amorphous InGaZnO4 with a surface OH concentration of 6.9 per nm², reaction O-H* + O-SiMe2(NMe2)* → (O)2SiMe2* + HNMe2 (later ligand exchange; following O-H* + SiMe2(NMe2)2 → O-SiMe2(NMe2)* + HNMe2; the grafted Si is bonded to one O of the surface), cell cross-section 1.16 nm² parallel to the surface | HSE06-D3(BJ)//r²SCAN+rVV10 (remark: r2SCAN+rVV10 missed its lab check on barriers; a higher saddle may lie on the way; may be largely strain; one patch of a glass that a learned potential made; other bonds change too; the saddle covers only part of the step) | reverse reaction barrier relative to the adsorbed product state 0.45 eV | effective energy barrier including the desorption step (largest climb from any state to any later state) 1.25 eV